PBEsol predicts that L10 MnGa (110) (7.6 Å film) has a surface energy σ of 1.74 J/m2.

r2SCAN gives a (0001)-oriented surface of Mn-Co compound MnCo2 (space group P-3m1) (17.8 Å film) (remark: doubtful) a vacuum work function of 4.79 eV.

PBE+D3(BJ) gives P substituting for S (site 5 of 7) in W3TaS7Se (space group P3m1) (14.3% P) a density of states within about 0.4 eV of the Fermi energy of 0.280 states/eV per atom.

LDA predicts that a two-dimensional (2D) nanosheet of MoSeTe (space group P6_3mc) (4 layers) has a cleavage energy Ecl of 0.31 J/m2.